When the initial uptake of tetrakis(dimethylamido)zirconium after the inhibitor acetic acid (100 Pa; a layer with a one-molecule gap in each cell wherever it stays) on bare Cu(111) vs. a-SiO₂ (4.1 OH/nm²) (at 10 Pa precursor) is calculated with transition-state theory on rev-vdW-DF2//r2SCAN+rVV10 (no better than guessing on published processes) (remark: this method missed its lab check on sticking probabilities; first steps on ideal surfaces, not a film's selectivity; one patch of a glass that a learned potential made; the slab has a lower form; this approach missed its lab check on selectivity; uptake on Cu(111) is rough; uptake on SiO2 is rough), the log10 of the uptake rate ratio of Cu(111) to SiO₂ at 150 °C is -5.1.